DFT results

[r2SCAN shifted to the HSE06 gap] Be1 Mg1 S2 (space group P-4m2): refractive index at 589 nm (E ⊥ c) = 2.15, c-axis refractive index at 589 nm = 2.16
[r2SCAN+U+rVV10 shifted to the HSE06 gap] Br6 Cd1 Fe2 I2 (space group P-3): refractive index at 589 nm (E ⊥ c) = 2.31, c-axis refractive index at 589 nm = 4.25
[r2SCAN+rVV10 shifted to the HSE06 gap] C₁₀H₁₁BrN₄ (space group P-1): index of refraction at 33° to the b-axis for a wavelength of 589 nm = 1.54, refractive index at 589 nm nearly normal to the bc plane = 1.84, index of refraction at 589 nm for light polarized 37° from the c-axis = 2.02
[r2SCAN+rVV10 shifted to the HSE06 gap] C12H24CdCl6N4O2 (space group P-1): index of refraction at 32° to the b-axis for a wavelength of 589 nm = 1.65, principal refractive index at 589 nm (44° from a) = 1.80, index of refraction at 589 nm for light polarized 24° from the c-axis = 1.84